Simulation summary

PdAlSn (F-43m); SCAN+rVV10; calculated band gap: 0.00 eV
Zr2PdSi2 (C2/m); PBEsol; calculated band gap: 0.00 eV
Nb3MoS8 (R3m); PBEsol+SOC; calculated band gap: 0.00 eV
K2CdPbO4 (No. 121); HSE06; calculated band gap: 2.35 eV
CsRbLi2Zn2O4 (No. 21), -2% axial strain in the [001] direction; r2SCAN; calculated band gap: 3.04 eV
Ti2FeIr2PdAl2 (P-4m2), +2% biaxial strain in the (001) plane, other dimensions held; r2SCAN; calculated band gap: 0.00 eV
BaV2PdO8 (No. 147), ε_biax = -1% in the (11-20) plane; optB86b-vdW+U; calculated band gap: 1.83 eV
Au2ZnSiTe4 (No. 82); evGW0@r2SCAN; calculated band gap: 0.50 eV
RaSnCl3F3 (P1); PBEsol; calculated band gap: 3.41 eV
AlBN2 (No. 160), ε_biax = +2% in the (0001) plane; vdW-DF; calculated band gap: 3.57 eV
Ba2Au3Si (Pmm2); PBEsol; calculated band gap: 0.00 eV
Rb2HI (No. 123); HSE06; calculated band gap: 3.70 eV